{"compound": "rutile titanium(IV) oxide", "space_group": "P4₂/mnm", "system": "F_O–F_O pair, charge 0, spin 1, about C2 symmetry, nucleus: Ti with 6 O at 1.87 to 2.03 Å, 2.87 Å from the atom with the most spin, mean of 2 alike", "method": "HSE06 hybrid DFT", "remark": "hardly checked against measurements for such a metal; much of the isotropic part may be the PAW potential's error; the orbital term is left out, and may be large", "isotropic ⁴⁷Ti hyperfine coupling a [MHz]": 0.69}
{"compound": "HfO2", "space_group": "Pca21", "system": "Al on Hf's site next to Ti on Hf's site, charge 0, spin 1/2, about C1 symmetry, nucleus: Ti with 7 O at 1.84 to 2.70 Å, part of the defect, 2.7 Å from the atom with the most spin", "method": "DD-PBE0 on HSE06 geometries", "remark": "transition-metal guests' couplings missed their lab check; a lower, rearranged state exists; the electron may be partly the host's own", "isotropic ⁴⁷Ti hyperfine coupling a [MHz]": 0.99, "axial ⁴⁷Ti hyperfine coupling b (A∥ = a + 2b) [MHz]": -0.08}